r2SCAN gives an O vacancy with added F near the interface of orthorhombic HfO2(100) on amorphous SiO2 (0.3 Å beyond interface 1, inside orthorhombic HfO2) (remark: one site in one model; includes a wider rearrangement of the stack; not checked against measurements) an E_bind of F (isolated-atom reference, positive = stable against loss of the atom), same charge +1 with and without the atom of 7.08 eV.

HISS gives interstitial hydrogen in amorphous indium tungsten oxide (In:W = 5:1) (number of atoms: 165, sample index: 5) (remark: a learned potential made the glass; not checked against measurements) a charge transition level ε(+1/-1) below the CBM using the lowest-energy site of each charge state (-1 state restricted to the hydride) of -0.27 eV and a depth of the thermodynamic transition level ε(+1/-1) below the CBM, using the most stable site for each charge of 0.08 eV.

HSE06 predicts that a dangling bond on a Ge atom back-bonded to three Ge atoms, with H added, near the interface between SiO2 and Ge(001) (1.0 angstroms inside the germanium from interface 2) (remark: one site in one model; a lower structure may be missing; not checked against measurements) has an Eb (positive if bound) vs. H_i at a depth of 7.0 Å in Ge, at EF = Ev(Ge) of 1.99 eV, a binding energy EB (reference: H interstitial 7.0 Å into the Ge, EF = (EC + EV)/2 in Ge, positive means bound) of 1.99 eV and an energy gained on trapping H from an interstitial site 7.0 Å deep in the Ge with EF at the bottom of the Ge conduction band of 1.37 eV.

transition-state theory on r2SCAN+rVV10 gives the reaction O-H* + SiF4 → O-SiF3* + HF (first ligand exchange) on hydroxylated α-Al2O3(0001) surface with 15.3 nm⁻² of bridging OH (cell area 1.37 nm²) (remark: this method missed its lab check on barriers; a lower path may exist; the products lie above the transition state) a base-10 log of the elementary-step rate constant, in s⁻¹, from the adsorbed initial state at 100 °C of 8.4, a base-10 log of the elementary-step rate constant, in s⁻¹, from the adsorbed initial state at 200 °C of 9.3, a base-10 log of the elementary-step rate constant, in s⁻¹, from the adsorbed initial state at 300 °C of 10.0 and a base-10 log of the elementary-step rate constant, in s⁻¹, from the adsorbed initial state at 400 °C of 10.4.

binary-encounter-Bethe (BEB) theory on Hartree-Fock orbitals with an ωB97M-V threshold gives gaseous GaBr2I (name: dibromoiodogallium) (remark: this method missed its lab check) a maximum total electron-impact ionization cross section of 15.1 Å².

r2SCAN + T-matrix and Boltzmann transport predicts that Ni substituting for In in bixbyite In2O3 (In site of S6 symmetry, q = -1, 2 unpaired e⁻, no free-carrier scattering, nd = 1×10²⁰ cm⁻³) (remark: this method missed its lab check on dopants that give free carriers; the defect's scattering is probably a little low; leaves out scattering by the defect's spin or reorientation) has a κph at T = 200 K of 21.9 W/mK, a κph at T = 400 K of 9.39 W/mK and a κph at T = 600 K of 6.23 W/mK.

r2SCAN predicts that an extra H atom in amorphous Ru37Ta37N26 (mean over cells, without zero-point energy) (remark: not checked against measurements; for H in metallic glasses such barriers are mostly above the measured ones; a learned potential made the glass) has a per-atom permeation barrier relative to gaseous H2 of 0.47 eV and an activation energy for diffusion Qd of 0.79 eV.

r2SCAN+rVV10 predicts that the reaction Si-O + HBr → Si-Br + H-O of one molecule with one Si-O bond in vitreous La2Si2O7 (at one 1.61 Å bond picked for a low transition state, with the attacked Si bonded to 4 O, and the leaving O to 1 Si and 2 La at angles of 97° and 113° to the bond, before the molecule comes) (remark: a learned potential made the glass) has a partial charge of the attacked silicon from Bader analysis of 3.21 e and a Bader charge of the leaving oxygen of -1.54 e.

RPBE predicts that a threefold-coordinated C atom with one dangling bond and three Si neighbours, near the interface between SiO2 and the polar (0001) and (000-1) faces of 4H-SiC (model no. 3) (0.8 Å into the 4H-SiC from interface 2, the C face, (000-1), of 4H-SiC against SiO2, total charge 0, reaction: C-H → bare C + H on a nearby anion) (remark: one path at one site in one model; the end is hardly a minimum; the same calculation in HSE06 missed its lab check) has an Ea,rev of 0.04 eV and a reaction energy, ΔE of 2.83 eV.

RPBE//r2SCAN+rVV10 gives the etch step (*O)3SiF + HF(g) + NH3(g) → (*O)2SiF2 + *OH + NH3(g) (HF breaking the Si-O back bond, with NH3 as the proton's relay) on α-quartz SiO2(10-10) with 7.6 vicinal silanols per nm² (cell area 1.31 nm²) (remark: r2SCAN+rVV10 missed its lab check on barriers; a better way to the gas may need less; a higher saddle may lie on the way; a proton is already shared or passed in the adsorbed state; the reference surface relaxed to a lower form) an overall reaction barrier, taken as the greatest climb from any state to a later one on the energy profile including desorption of 2.18 eV.

r2SCAN on HSE06 geometries predicts that the complex formed by N substituting for O and Sc substituting for Hf in HfZrO4 (space group Pc) (polar orthorhombic phase, Hf and Zr in alternate (001) planes, charge +3, spin 1/2, on the O site with 2 Hf and 1 Zr at a mean 2.11 Å, about C1 symmetry, nucleus: O with 2 Hf at 2.10 to 2.35 Å and 2 Zr at 2.22 to 2.23 Å, 3.61 Å from the atom with the most spin) has a quadrupolar coupling constant χ of oxygen-17 of 0.90 MHz and a local spin population from Voronoi analysis of 0.010 electrons.

HISS gives interstitial chlorine in amorphous gallium zinc oxide (Ga:Zn = 5:1) (site where it sits as a chloride ion in charge state -1, Cl bonded to two Zn atoms at 2.24 and 2.45 Å, EF at the CBM, relative to ½Cl2) (remark: a learned potential made the glass; not checked against measurements; one site in one model; includes a lasting rearrangement of the glass) a formation energy in charge state -1 of -1.80 eV.